First-principles data

Compound	Space group	Functional	Result
NiTiTeO6	P312	DFT-HSE06	theoretical direct band gap 4.17 eV; density 5.58 g/cc; E_hull (compound itself excluded from the hull) 63 meV/atom
TaNb2O7F	Pmmn	DFT-HSE06	theoretical direct band gap 4.69 eV
PbSnP2O8	#14	DFT-HSE06	theoretical direct band gap 5.80 eV; theoretical E_gap with SO coupling 5.51 eV
AlLiCs2As2	#72	DFT-HSE06	theoretical direct band gap 2.26 eV; theoretical E_gap with SO coupling 2.13 eV